Calculated properties

Task: estimate the DFT-PBEsol result for ilmenite-type magnesium metastannate [R-3] (at 5 GPa).
Answer: H − H(R32) -12.95 meV atom⁻¹